Calculations on P63/mmc Ti(0001) on F-43m ZnTe(110) with r2SCAN+rVV10 (remark: this method failed a lab check: work of separation) yield a W_sep of 2.23 J/m^2.

With r2SCAN+rVV10, we obtain for a film of orthorhombic CaAg(001) on TaN(101̄0) (P6̄m2) a W_sep of 1.84 J/m^2, a minimum distance across the interface d_min of 2.26 Å and a contact potential difference (CPD) of -2.28 eV.

With r2SCAN+rVV10, we obtain for a film of cubic ScN(100) on trirutile MgSb₂O₆(100) a W_sep of 0.964 J/m^2, a minimum distance across the interface d_min of 2.04 Å and a potential step due to the interface dipole of -3.35 eV.

With r2SCAN+rVV10, we obtain for a film of tetragonal ZrO₂(100) on monoclinic BiO₂(100) a W_sep of 1.24 J/m^2, a minimum distance across the interface d_min of 2.07 Å and a potential step due to the interface dipole of 0.405 eV.

With r2SCAN+rVV10, we obtain for a film of bcc Li(110) on β-Mo₂N(101) a W_sep of 2.67 J/m^2, a minimum distance across the interface d_min of 1.90 Å and a contact potential difference (CPD) of -0.688 eV.

Calculations on a film of cubic LaSn₃(100) on cubic KBr(100) with r2SCAN+rVV10 (remark: this method failed a lab check: work of separation) yield a W_sep of 0.555 J/m^2.

With r2SCAN+rVV10, we obtain for a film of cubic TiN(100) on monoclinic TiO(201̄) a W_sep of 3.34 J/m^2, a minimum distance across the interface d_min of 2.10 Å and a contact potential difference (CPD) of -0.00693 eV.

Calculations on a film of fluorite CaF₂(110) on orthorhombic NdGaO₃(100) with r2SCAN+rVV10 yield a W_sep of 1.23 J/m^2, a minimum distance across the interface d_min of 2.29 Å and a potential step due to the interface dipole of -1.26 eV.

With r2SCAN+rVV10, we obtain for Pna21 MgSiN2(010) on Pmc21 InGaN2(010) [wurtzite (10-10)] a W_sep of 1.98 J/m^2, a minimum distance across the interface d_min of 1.82 Å and a potential step due to the interface dipole of -0.249 eV.

Calculations on a film of antifluorite Mg₂Si(110) on cubic BeSe(110) with r2SCAN+rVV10 yield a W_sep of 0.448 J/m^2, a minimum distance across the interface d_min of 2.41 Å and a potential step due to the interface dipole of -0.709 eV.

With r2SCAN+rVV10, we obtain for a film of orthorhombic TiGe₂(111) on c-BN(110), coincidence cell 3 (remark: this method failed a lab check: work of separation) a W_sep of 0.385 J/m^2.

Calculations on I4/mcm Nb5Si3(101) on P63mc AlN(11-20) with r2SCAN+rVV10 (remark: this method failed a lab check: work of separation) yield a W_sep of 2.61 J/m^2.

With r2SCAN+rVV10, we obtain for Pna21 ZnCl2(010) on Fm-3m PbSe(100) a W_sep of 0.587 J/m^2, a minimum distance across the interface d_min of 2.43 Å and a potential step due to the interface dipole of 1.87 eV.

Calculations on a film of TiO₂(100) (P4₂/mnm) on trirutile MgTa₂O₆(100) with r2SCAN+rVV10 yield a W_sep of 2.66 J/m^2, a minimum distance across the interface d_min of 1.90 Å and a potential step due to the interface dipole of -0.416 eV.

Calculations on a film of cubic KMgF₃(100) on zircon-type HfSiO₄(100) with r2SCAN+rVV10 yield a W_sep of 1.08 J/m^2, a minimum distance across the interface d_min of 1.94 Å and a potential step due to the interface dipole of -1.44 eV.

With r2SCAN+rVV10, we obtain for a film of cubic VN(100) on hexagonal ZrNi₃(101̄0) a W_sep of 2.54 J/m^2, a minimum distance across the interface d_min of 1.93 Å and a contact potential difference (CPD) of -1.28 eV.